Simulation summary

Compound; Space group; System; experimental value; Theory; Remark; Result
FeCu₈; I4/mmm, No. 139; -; -; PBEsol; -; magnetic moment 0.31 μB/atom
Mn2CrGaO6; R3; -; -; PET-OMat-S (machine-learned potential); -; volume 10.5 Å³/atom
TiHfCN; R3m, No. 160; -; -; PBEsol; -; volume 10.7 Å³/atom
Ca₂ZnO₃; P3̄m1, No. 164; -; -; DD-r2SCANH; -; calculated smallest direct gap 5.947 eV
S₂As₂O₉; P2₁/c, No. 14; -; -; LMBJ; -; electron effective mass 1.80 m_e
Ti₃V₂Cr₃; Immm, No. 71; -; -; PBEsol; -; volume 13.4 Å³/atom
LaSeO; Cmce; on the lattice of LaSO; -; evGW0@PBEsol; -; calculated band gap 1.61 eV
SbSe₂; R3̄m, No. 166; -; -; r2SCAN+D3(BJ); -; "lattice constant a 3.839 Å; lattice constant c 37.62 Å; density 5.805 g/cm³; mean distance to the nearest neighbour 2.771 Å"
CaCo₂Ge₂; I4/mmm, No. 139; at the lattice parameters of CaCo₂Sn₂; -; HISS; -; "spin polarisation near the Fermi level -33.38 %; largest spin moment on one atom 2.381 μB"
MnFeAu₄Pd₃; P1̄, No. 2; ordered, space group P1̄, 67% unlike pairs; -; PET-OMat-S (machine-learned potential); -; formation energy -0.13 eV/atom
Fe3Ni5; R-3m; -; -; MEAM (force field); without LO-TO splitting; highest zone-center phonon 286 cm-1
LaAuPb; P63mc; +0.75% shear strain between [1-100] and [0001]; -; r2SCAN; -; "energy relative to the unstrained cell 0.199 meV/atom; shear stress 0.311 GPa"
Hg₄SnS₅; R3̄m, No. 166; at the lattice parameters of Pb₄SnS₅; -; PBEsol; -; density of states within about 0.2 eV of the Fermi level 0.302 states/eV per atom
ordered Ta₀.₅Nb₀.₅C; C2/m, No. 12; R3̄m-type ordering; -; PET-OMAD-S (machine-learned potential); -; energy relative to the Cm order 0.034 meV/atom
In₄AlP₃Sb₂; Imm2, No. 44; -; -; PET-MAD-S 1.6 (machine-learned potential); -; bulk modulus 57 GPa
CoPtNi2Al4; P4mm; -; -; MS0; doubtful: it includes the strain energy of another functional's geometry; formation energy -0.80 eV/atom
LiP₃O₈; C2/m, No. 12; -; -; SCAN+rVV10; doubtful: it relaxed to a cell whose proportions differ from the given one's by over 8%; calculated smallest direct gap 5.166 eV
IrCo2; Fd-3m; -; -; r2SCAN; -; volume 12.1 Å³/atom
Zr4N3; Cmmm; -; -; PBEsol; -; volume 13.5 Å³/atom
NbV₅; Cmmm, No. 65; -; -; r2SCAN; -; volume 14.1 Å³/atom
Ca2MgPt4Ge3; P-4m2; -3% biaxial strain in the (110) plane, other dimensions held; -; r2SCAN+SOC; -; calculated band gap 0.00 eV
YMoN₃; Ama2, No. 40; -; -; r2SCAN; -; "onset of strong absorption (10 per μm) 2.240 eV; refractive index at 589 nm 3.455; refractive index at 193 nm 2.071; extinction coefficient at 193 nm 1.591"
Cs₃ScF₆; Fm3̄m, No. 225; -; -; HSE06; -; calculated smallest direct gap 8.348 eV
MnCo₂Fe₉; P4/mmm, No. 123; -; -; r2SCAN; doubtful: it relaxed to a cell whose proportions differ from the given one's by over 8%; formation energy 0.06 eV/atom
KAgHgS₂; P1, No. 1; -; -; vdW-DF-C09; doubtful; hole mass (harmonic mean over directions) 0.377 m_e
P; Pa3̄, No. 205; -; P (black phosphorus): band gap = 0.3 eV (multilayer); r2SCAN+D3(BJ); -; calculated band gap 1.79 eV
ordered Cs₁.₅Rb₀.₅S; P4̄m2, No. 115; -; -; r2SCAN; -; calculated smallest direct gap 2.307 eV
Al₄Ge₄Te₃S; Pm, No. 6; -; -; LDA; doubtful: it includes the strain energy of another functional's geometry; formation energy -0.33 eV/atom
ordered In₀.₆Al₀.₄As; R3m, No. 160; at the lattice parameters of In₃Al₂Sb₅; -; LDA (VWN); -; calculated band gap 0.00 eV
MgAuB4; P6/mmm; -; -; PBEsol; -; volume 9.8 Å³/atom
Ta₃CoNi₂Si₃; P3m1, No. 156; -; -; r2SCAN; -; volume 15.0 Å³/atom
Li₁₀Zn₄O₉; P4₂/nmc, No. 137; +0.5% (001) biaxial strain; -; HSE06; -; calculated band gap 4.12 eV